{"formula": "aqueous conversion of [Ni(C6H5O7)(OH)(H2O)2]²⁻ (octahedral, triplet, ligand bound by 1 alcohol OH and 2 carboxyl O, protonated at coordinated alcohol O) to [Ni(C6H5O7)(OH)(H2O)]²⁻ (square pyramidal, triplet, ligand bound by 1 alcohol OH and 2 carboxyl O, protonated at coordinated alcohol O)", "case": "balanced by liquid water; ligand, in any protonation state: citrate", "xc": "ωB97M-V/SMD//B3LYP-D4 with no outer waters", "remark": "not checked against measurements", "standard ΔG at 25 °C [kJ/mol]": 12.1}